Calculated properties

In the lab, Y2S3 (monoclinic, P21/m) shows a band gap of 2.58 eV. At the hybrid DFT (HSE06) level, diyttrium trisulfide (Pnma, no. 62) shows a calculated least direct gap of 1.60 eV and a calculated band gap with spin-orbit coupling of 1.55 eV.

At the hybrid DFT (HSE06) level, Ba₂Ca(O₂)₃ (C2/c, no. 15) shows a calculated least direct gap of 3.89 eV and a calculated band gap with spin-orbit coupling of 3.89 eV.

At the hybrid DFT (HSE06) level, LiInHfZrS₆ (C2, no. 5) shows a calculated least direct gap of 2.18 eV.

According to DFT (r2SCAN), Gd₃NTe₃ (Pnma, no. 62) has a calculated least direct gap of 0.95 eV.

According to hybrid DFT (HSE06), Cs₂KLuH₆ (Fm3̄m, no. 225) has a calculated least direct gap of 4.08 eV and a calculated band gap with spin-orbit coupling of 4.02 eV.

According to r2SCAN+rVV10, Ba₃SnSi₃Se (Cmce, no. 64) (non-spin-polarized) has a calculated least direct gap of 0.59 eV.

According to DFT (r2SCAN), HgSb2O6 (P-31m) has a calculated least direct gap of 1.85 eV.

At the hybrid DFT (HSE06) level, Y₄Ga₂O₉ (C2/m, no. 12) shows a calculated least direct gap of 4.81 eV, a density of 5.73 g/cm³ and an energy above competing phases of 93 meV/atom.

According to DFT (r2SCAN), TiSi₃C₄ (R3m, no. 160) has a calculated least direct gap of 1.77 eV.

At the hybrid DFT (HSE06) level, AgInSi₂O₆ (C2/c, no. 15) shows a calculated least direct gap of 3.82 eV and a calculated band gap with spin-orbit coupling of 3.70 eV.

At the r2SCAN+rVV10 level, AgAu2TaSe4 (P-42m) shows a calculated least direct gap of 1.42 eV.

According to DFT (r2SCAN), Al2Mo3O12 (R-3c) has a calculated least direct gap of 4.21 eV.

At the hybrid DFT (HSE06) level, In₂GaAlTe₄ (I4̄2m, no. 121) shows a calculated least direct gap of 0.20 eV and a calculated band gap with spin-orbit coupling of 0.15 eV.

According to hybrid DFT (HSE06), Ca10(CO3)(PO4)6 (P1) has a calculated least direct gap of 7.09 eV.

At the DFT (r2SCAN) level, LaNb₃O₉ (Pnma, no. 62) shows a calculated least direct gap of 2.36 eV.

According to hybrid DFT (HSE06), Cu3MgGaGeO6 (C2) has a calculated least direct gap of 2.56 eV and a calculated band gap with spin-orbit coupling of 2.55 eV.

At the hybrid DFT (HSE06) level, Ba₆La₂Al₃IrO₁₅ (Cmc2₁, no. 36) shows a calculated least direct gap of 4.12 eV and a calculated band gap with spin-orbit coupling of 3.88 eV.

At the hybrid DFT (HSE06) level, CuTcO4 (I41/a) shows a calculated least direct gap of 1.13 eV.

According to HSE06+D3, PbThO₄ (P2₁, no. 4) has a calculated least direct gap of 2.58 eV, a calculated band gap with spin-orbit coupling of 2.49 eV, a density of 10.03 g/cm³ and an energy above competing phases of 50 meV/atom.

According to hybrid DFT (HSE06), NaMg₂AlTe₄ (P4̄2m, no. 111) has a calculated least direct gap of 2.44 eV and a calculated band gap with spin-orbit coupling of 2.23 eV.

According to hybrid DFT (HSE06), MgZnAl₄As₄Te₂ (Pmn2₁, no. 31) has a calculated least direct gap of 2.32 eV.

According to hybrid DFT (HSE06), Mg7Zn2As2Te6 (P-4m2) has a calculated least direct gap of 0.88 eV.

At the hybrid DFT (HSE06) level, orthorhombic perovskite ScVO₃ shows a calculated least direct gap of 2.77 eV, a density of 4.66 g/cm³ and an energy above competing phases of 49 meV/atom.

At the hybrid DFT (HSE06) level, Hg₂SiTe₄ (I4̄, no. 82) shows a calculated least direct gap of 1.26 eV and a calculated band gap with spin-orbit coupling of 0.98 eV.